Simulation summary

Within r²SCAN, substitutional Si on the Al sublattice at the L12 Al<sub>3</sub>Sc Σ11[1-10](113) STGB (replacing Al at the most open boundary site, coverage of one solute atom per 1.11 nm²) (remark: not checked against measurements) is found to have a solute binding energy relative to a substitutional site in bulk Al<sub>3</sub>Sc, negative if bound of 0.04 eV.